Calculated properties

crystal; space group; system; functional; result
Zr3Ti3Ge2Si; P-62m; (10-10) surface, 12.1 Å film; PBEsol; near-Fermi-level density of states (DOS, window half-width ≈ 0.2 eV) 0.904 states/eV per atom
rhombohedral ordered Sn0.0625Ge0.5625Si0.375; #160; neutral missing Ge atom (v_Ge) (site 8 of 9), 48-atom cell; PBEsol; calculated electronic gap between occupied and empty levels 0.000 eV
triclinic V4MgO10; #2; vanadium-site W (W_V) (4-fold site), 1 in 8; r²SCAN; "lattice parameter along the a axis 5.009 Å; lattice parameter b 5.287 Å; cell length c 7.796 Å; mean distance between the dopant and its 4 nearest neighbours 1.777 Å; relative change in volume per atom 2.266 %"
tetragonal AlNi5Se2; #139; -; r2SCAN+rVV10; near-Fermi-level density of states (DOS, window half-width ≈ 0.2 eV) 0.503 states/eV per atom